Calculations on a freestanding sheet of W3Se4S2 with LDA yield an electron affinity of 3.80 eV. Calculations on the (110) surface of SrCaPCl in P4/mmm (15.2 Å film) with HSE06 yield an electron affinity of 2.31 eV. Calculations on a freestanding sheet of ScNbP2Br2 in Pm, #6 (number of layers: 3) with LDA (remark: doubtful) yield an electron affinity of 5.09 eV. Calculations on ScInAlN3 (11-20) in P3m1, #156 (film 6.2 angstroms in thickness) with PBEsol yield an electron affinity of 4.14 eV. With PBE, we obtain for the (010) surface of Ga3P2As in Imm2 (17.8 Å film) an electron affinity of 4.12 eV. Calculations on In2AlAs3 (010) in Imm2, #44 (film 6.3 angstroms in thickness) with LDA yield an electron affinity of 4.84 eV. Calculations on R8 tin (11-20) (H-passivated thin film, t = 7.0 Å) with RPBE+D3 yield an electron affinity of 3.70 eV. With PBEsol+D3, we obtain for a freestanding sheet of BiSbTe3 in P21/m, #11 (number of layers: 2) an electron affinity of 4.34 eV. Calculations on a freestanding sheet of MoSSe with revPBE (remark: doubtful) yield an electron affinity of 4.15 eV. Calculations on the (11-20) surface of CdZnSeTe in P3m1 (8.7 Å film) with PBE yield an electron affinity of 3.98 eV. Calculations on the (100) surface of HfSnO4 in P-421m (9.7 Å film) with PBEsol yield an electron affinity of 5.59 eV. Calculations on a freestanding sheet of SnGeS2Se2 with HSE06 (remark: doubtful) yield an electron affinity of 5.49 eV. Calculations on a (110) surface slab of indium arsenide (InAs) (approximately 9 Å thick, with Sb on the outermost As sites) with PBEsol yield an electron affinity of 3.86 eV. Calculations on YAlN2 (11-20) in R-3m, #166 (film 9.6 angstroms in thickness) with HSE06 yield an electron affinity of 1.52 eV. With PBE, we obtain for Sr2ZrTiO6 (100) in I4/m, #87 (film 8.4 angstroms in thickness) an electron affinity of 3.02 eV. Calculations on ordered Ga0.2Al0.8P (100) in Imm2, #44 (film 7.7 angstroms in thickness) with HSE06@PBE yield an electron affinity of 4.06 eV. With PBE, we obtain for hexagonal diamond silicon (11-20) (H-passivated thin film, t = 9.6 Å) an electron affinity of 3.43 eV. Calculations on ordered Sc0.5Al0.5N (11-20) in R-3m, #166 (film 6.0 angstroms in thickness) with PBEsol yield an electron affinity of 2.84 eV. With HSE06@PBE, we obtain for a neutral S vacancy (V_S) (site 3 of 5) in a sheet of W2MoS5Se (27-atom simulation cell) (remark: doubtful) an electron affinity of 4.34 eV. Calculations on a freestanding sheet of Mo3SSe5 in Cm, #8 (number of layers: 2) with PBE+D3(BJ) (remark: doubtful) yield an electron affinity of 3.73 eV. With LDA, we obtain for SnPbSeTe (100) in P4/nmm, #129 (film 4.4 angstroms in thickness) an electron affinity of 3.71 eV. Calculations on the (11-20) surface of MgSiN2 in R-3m (4.2 Å film) with LDA yield an electron affinity of 3.75 eV. With PBE+D3(BJ), we obtain for a sheet of BiSbSe2Te in P2/m (2 layers) an electron affinity of 4.73 eV. Calculations on the (110) surface of ZrSnS4 in Imma (10.3 Å film) with PBEsol yield an electron affinity of 5.10 eV. Calculations on K2PtC2 (11-20) in P-3m1, #164 (film 10.4 angstroms in thickness) with HSE06@PBE yield an electron affinity of 1.53 eV. With PBE, we obtain for baddeleyite-type titanium dioxide (100) (film 14.1 angstroms in thickness) an electron affinity of 5.33 eV. Experiment gives TiO2 (phase not stated) an electron affinity of 4 eV. Calculations on LuInO3 (10-11) in R-3, #148 (film 9.2 angstroms in thickness) with RPBE yield an electron affinity of 3.50 eV. With PBEsol, we obtain for the (001) surface of rutile GeO2 in P42/mnm (5.8 Å film) an electron affinity of 5.93 eV. Calculations on a sheet of Sb2S3 with PBE yield an electron affinity of 5.20 eV. With LDA, we obtain for the (100) surface of Al2SeS in Pmn21 (7.5 Å film) an electron affinity of 4.24 eV. With LDA, we obtain for ordered MgSe0.75Te0.25 (010) in Cm, #8 (film 8.6 angstroms in thickness) an electron affinity of 3.64 eV. With HSE06, we obtain for hexagonal indium nitride (10-10) (film 9.1 angstroms in thickness) an electron affinity of 4.53 eV. Experiment gives InN (P63mc) an electron affinity of 5.8 eV (approximate value).